Simulation summary

crystal & system & theory & remark & deformation energy of the sheet [eV] \\
\hline
one Mo atom on free-standing monolayer 1H-MoSe2 with a vacancy of one Mo and all its six Se neighbours & saddle-point geometry for through-sheet diffusion & r2SCAN+rVV10 & - & 1.25 \\
one yttrium atom on a suspended hexagonal BN single layer with one nitrogen monovacancy & saddle-point geometry for through-sheet diffusion & r2SCAN+rVV10 & a lower path may be missing & 11.33 \\